First-principles data

With PET-OMAD-S+D3(BJ) (machine-learned potential), we obtain for TiAsCl [P3m1] an elastic tensor component C44 of 27.61 GPa.

Calculations on W3MoO12 [Cm] (at 10 GPa) with r²SCAN yield a cell parameter a of 10.56 Å, a b lattice parameter of 10.57 Å, a c of 3.822 Å, a ρ of 6.537 g/cm³, a mean distance to the closest neighbouring atom of 1.780 Å and a min. O–1NN distance of 1.722 Å.